First-principles data

Measurements on Ni (Fm-3m) find a shear modulus of 80 GPa, a Young's modulus of 207 GPa and a C11 of 245 GPa (single crystal, 300 K). nickel was studied in DFT-PBEsol, where its DOS within ~0.2 eV of EF equals 1.624 states/eV per atom, its average Fermi velocity equals 2.903 10⁵ m/s, its DOS spin polarization near EF equals -78.79 %, its isotropic shear modulus μ (Hill approximation) equals 109.3 GPa, its E_VRH equals 283.4 GPa and its single-crystal elastic constant C11 equals 321.6 GPa.
Within DFT-r2SCAN, B1 tantalum carbide is found to have a DOS within ~0.2 eV of EF of 0.306 states/eV per atom and an average Fermi velocity of 9.951 10⁵ m/s.
WVS2Te2 in P-6m2 was studied in DFT-r2SCAN, where its DOS within ~0.2 eV of EF equals 0.277 states/eV per atom, its DOS spin polarization near EF equals -82.80 % and its maximum local spin moment equals 0.858 μB.
Within DFT-PBEsol, the strontium zinc germanide SrZn2Ge2 in I4/mmm (at a pressure of 1 GPa) is found to have a DOS within ~0.2 eV of EF of 0.234 states/eV per atom.
Within DFT-PBEsol, SnSi3C2Ge2 in Pm (at 10 GPa) is found to have a DOS within ~0.2 eV of EF of 0.220 states/eV per atom.
Within PW91, Ti2InC MAX phase (at a pressure of 6 GPa) is found to have a DOS within ~0.2 eV of EF of 0.316 states/eV per atom.
Within r²SCAN+rVV10, TiMoS4 in Cm is found to have a DOS within ~0.2 eV of EF of 0.549 states/eV per atom.
intermetallic Ta3Nb3Pb2 in Pmm2 was studied in TPSS, where its DOS within ~0.2 eV of EF equals 1.169 states/eV per atom.
Within vdW-DF2, intermetallic Ag2NiSn in P4/nmm (ε_biax = +3% in the (110) plane, all other strains zero) is found to have a DOS within ~0.2 eV of EF of 0.499 states/eV per atom.
the zirconium carbide Zr3C2 in P63/mmc (fixed Ta3C2 cell) was studied in DFT-PBEsol, where its DOS within ~0.2 eV of EF equals 0.153 states/eV per atom.
the tantalum tungsten vanadium phosphide TaWVP3 in Cm was studied in DFT-PBEsol, where its DOS within ~0.2 eV of EF equals 0.420 states/eV per atom.
Within LAK, niobium (at a pressure of 16 GPa) is found to have a DOS within ~0.2 eV of EF of 1.391 states/eV per atom and an average Fermi velocity of 6.038 10⁵ m/s.